Task: estimate the rev-vdW-DF2 result for HfSnS3Se (space group P3m1) (+1.2% uniaxial strain along [1-100]) (remark: doubtful).
Answer: mean electron effective mass 0.45 m_e

Q: What does PBEsol give for monoclinic O5Ta2 (space group No. 8)?
A: The mean electron effective mass is 2.28 m_e.

Task: estimate the PBEsol result for T2-Al2C2Mg (-1.6% biaxial strain in the (11-20) plane).
Answer: mean electron effective mass 0.36 m_e

Q: What does r2SCAN give for cubic K2O6SbTa (space group No. 225)?
A: The mean electron effective mass is 0.36 m_e.

Task: estimate the LDA result for trigonal Ga4SSe2Te (space group No. 156).
Answer: mean electron effective mass 0.10 m_e

Task: estimate the PBE result for Sc5AlN6 (space group C2/m) (+0.5% uniaxial strain along [100]) (remark: doubtful: the gap is so narrow that the bands may be inverted).
Answer: mean electron effective mass 0.26 m_e

Q: What does PBE give for tetragonal La2S2Te (space group No. 139) (at 2 GPa) (remark: doubtful)?
A: The mean electron effective mass is 0.43 m_e.

Task: estimate the r²SCAN+D3(BJ) result for Mo4S4SeTe3 (space group Pm) (+0.5% biaxial strain in the (001) plane) (remark: doubtful).
Answer: mean electron effective mass 0.73 m_e

Task: estimate the PBEsol+D3(BJ) result for Al4PAs3 (space group Pmm2) (+3% biaxial strain in the (001) plane).
Answer: mean electron effective mass 0.34 m_e

Task: estimate the PBEsol result for GeSiO4 (space group Pmn21) (+1.5% shear strain between [001] and [100]).
Answer: mean electron effective mass 0.37 m_e

Q: What does PBEsol give for hexagonal AsCa4KO3 (space group No. 187)?
A: The mean electron effective mass is 0.36 m_e.

Task: estimate the r2SCAN result for CaLa2Se4 (space group I-42d) (on the lattice of CaLa2S4).
Answer: mean electron effective mass 0.45 m_e

Q: What does PBE+rVV10L give for rhombohedral CdTe2Zn (space group No. 160) (-2% biaxial strain in the (0001) plane)?
A: The mean electron effective mass is 0.06 m_e.

Task: estimate the optB88-vdW result for rhombohedral AsLi2O6Sb (space group No. 148) (R-3 order with 100% unlike pairs).
Answer: mean electron effective mass 0.48 m_e

Q: What does PBE give for monoclinic GeN4Si2 (space group No. 6) (-2.4% biaxial strain in the (100) plane, other dimensions held)?
A: The mean electron effective mass is 0.42 m_e.

Task: estimate the GLLB-SC result for hexagonal C2SiZr (space group No. 186) (+1.5% biaxial strain in the (0001) plane).
Answer: mean electron effective mass 0.59 m_e

Q: What does LDA give for rhombohedral As3Mg6P (space group No. 166)?
A: The mean electron effective mass is 0.09 m_e.

When BrTl (Pm-3m) is measured, the electron mass is 0.52 m_e (polaron mass, low temperature, cyclotron resonance).
Q: What does r2SCAN give for cubic BrTl (space group No. 216)?
A: The mean electron effective mass is 0.67 m_e.

Task: estimate the PBE result for Li16Sb2N8O (space group R-3).
Answer: mean electron effective mass 0.43 m_e

Task: estimate the vdW-DF2 result for K2MgF2Cl2 (space group I4/mmm).
Answer: mean electron effective mass 0.51 m_e

Task: estimate the TPSS result for trigonal CdS3Zn2 (space group No. 156).
Answer: mean electron effective mass 0.16 m_e

Task: estimate the PBE+U result for monoclinic O10Ta3V (space group No. 6) (on the lattice of Ta3NbO10).
Answer: mean electron effective mass 2.45 m_e

Task: estimate the PBE result for tetragonal Ba2HfO6Zr (space group No. 123).
Answer: mean electron effective mass 0.51 m_e

Q: What does PBEsol give for monoclinic CClLaN2 (space group No. 11) (+1.5% biaxial strain in the (001) plane)?
A: The mean electron effective mass is 2.00 m_e.